Calculated properties

Formula; Space group; Method; Remark; Result
tetragonal PdZn2Zr3; P4mm; r2SCAN; -; mean imaginary dielectric constant ε₂ due to interband transitions at wavelengths of 800 to 2500 nm 35
monoclinic As2CoIrZr2; Pm; r2SCAN + spin-orbit coupling; -; "magnitude of the valence-band spin splitting 0.00 meV; conduction-electron spin splitting 13 meV; coefficient α of the linear-in-k spin splitting in the conduction band 0.14 eV Å"
orthorhombic Pd4Si4Sr3; Immm; r2SCAN; metallic, and in good metals electrons carry most of the heat; "B/G 2.24; longitudinal sound velocity v_L 4.88 km/s; transverse elastic wave velocity v_t 2.58 km/s; average acoustic velocity 2.89 km/s; Debye temperature T_D 312 K; κ_min 0.74 W m-1 K-1"
orthorhombic BaBi2MgRb2; Pmc21; r2SCAN+rVV10; -; "magnitude of C_Q(Mg) 3.31 MHz; highest Mg NQR frequency 0.939 MHz"
monoclinic AsKO5Pu; C2/c; r2SCAN shifted to the HSE06 gap; -; "photon energy at which the direct absorption coefficient reaches 1 μm⁻¹ 3.15 eV; computed blueshift of the absorption onset from the bandgap 0.40 eV; photon energy at which the direct absorption coefficient reaches 10 μm⁻¹ 3.27 eV; direct contribution to the absorption coefficient at 589 nm 0.00 per μm; ideal solar cell efficiency η (thickness L = 0.5 μm, direct absorption) 3.0 %"
monoclinic Cu2In2Sr; C2/m; r2SCAN; -; "real part of the dielectric function at 633 nm -6.1; ε″(633 nm) 10"
orthorhombic Rb2S2SeTi; Cmcm; r2SCAN + spin-orbit coupling; -; "magnitude of the valence-band spin splitting 0.00 meV; linear spin-splitting coefficient for holes 0.00 eV Å; conduction-electron spin splitting 0.00 meV; coefficient α of the linear-in-k spin splitting in the conduction band 0.00 eV Å"
orthorhombic Mo5Nb6W; Immm; r2SCAN; -; "imaginary dielectric function ε_2 (interband only) at 0.5 eV 51; imaginary dielectric function ε_2 (interband only) at 0.75 eV 32; imaginary dielectric function ε_2 (interband only) at 1 eV 27; imaginary dielectric function ε_2 (interband only) at 1.25 eV 28; imaginary dielectric function ε_2 (interband only) at 1.5 eV 28; imaginary dielectric function ε_2 (interband only) at 2 eV 19"
La3Te5; P63/mcm; r2SCAN+rVV10; -; DOS-weighted average of E − E_F over occupied Te 5p states -2.90 eV
orthorhombic NiPY2; Amm2; r2SCAN; -; computed band gap 0.00 eV
ScZr2Sn2; P4/mbm; r2SCAN; -; "bare Drude plasma energy 2.08 eV; minimum unscreened plasma energy over polarizations 1.72 eV; lowest-energy plasmon 15.43 eV; total solar absorptance of an opaque surface 49 %; visible transmittance T_vis at a film thickness of 10 nm 27 %; width of the hyperbolic frequency range 0.00 eV"
orthorhombic Ni2P3Sr3; Cmcm; r2SCAN; -; "color coordinate L* 69; a* (CIELAB colour) -4; color parameter b* 5; chroma (C*_ab) 6"